Simulation summary

- adsorbate-free Ir(111), P atom (bonded to 3 H, and to Ir of the surface) of intact adsorbed PH3, surface concentration Γ = 0.98 nm⁻²: RPBE ΔSCF on r²SCAN+rVV10 geometries (remark: not checked against measurements; at best metastable, as a reacted form is lower) core-level P 2p3/2 binding-energy shift (relative to P bonded to 3 H in gaseous PH3, after adding the adsorbate-free surface's work function) -0.85 eV
- HfVSi (space group P4/nmm), structure optimized with r2SCAN: LAK product ρλ of resistivity and mean free path (constant mean free path, along a) 13.3 ×10⁻¹⁶ Ω m², product ρλ of resistivity and mean free path (constant mean free path, along c) 30.5 ×10⁻¹⁶ Ω m², product ρλ of resistivity and mean free path (constant mean free path, from the conductivity's mean over directions) 16.4 ×10⁻¹⁶ Ω m²